First-principles data

Heusler TiFe2Sn [Fm-3m], +3.6% shear strain between [001] and [110] / DFT-PBEsol / electronic density of states near the Fermi level (within about 0.2 eV) 0.260 states/eV per atom / Fermi-surface average of vF 1.543 10⁵ m/s / strain energy Es 6.374 meV/atom / shear stress component 4.276 GPa